According to optB86b-vdW, TlI in Cmcm has a magnetic moment of 0.0 μ_B/atom.
At the r2SCAN meta-GGA level, ordered BaHf₀.₁₂₅Zr₀.₈₇₅O₃ in I4/mmm shows a heat of formation of -3.6 eV per atom.
According to HSE06 hybrid DFT, Bi₂₄PtAs₇S₄₈ in P1 has a calculated minimum direct energy gap of 1.51 eV.
At the r2SCAN with the RPA's correction level, a neutral O vacancy in delafossite LuAgO2 in R-3m shows a V_O formation energy (RPA-corrected) of 4.76 eV.
At the band alignment (HSE06, as a correction to r2SCAN) level, the (010) surface plane of monoclinic LaNbO₄ shows a ΔEc vs cubic SiC (HSE06) of 1.80 eV, an Ev(cubic SiC) − Ev at the HSE06 level of 1.30 eV and a minimum band offset relative to cubic SiC at the most stable surface (HSE06) of 1.30 eV.
At the RPBE level, the (110) surface plane of PrIr₂Zn₄ in P4₂/mnm shows a H adsorption energy (RPBE) of -0.44 eV.
According to HSE06 hybrid DFT, AlGeTe in R-3m has a calculated minimum direct energy gap of 1.30 eV.
According to band alignment in G0W0 (on r2SCAN's bands), the (001) surface plane of PrBi₂O₄Cl in P4/mmm (remark: 4f levels left out) has a quasiparticle ionisation energy (IE) from G_0W_0 of 8.00 eV, an EA (G0W0) of 5.41 eV, a one-shot GW hole barrier ΔEv from CdTe for the most stable surface of 1.71 eV, a minimum carrier injection barrier from CdTe in G0W0 of -0.92 eV and an E_CBM − E_CBM(CdTe) for the most stable facet in G₀W₀ of -0.92 eV.